First-principles data

MgCd2BeS4 (Pc, #7), (010) slab / r2SCAN / ionisation energy: 6.53 eV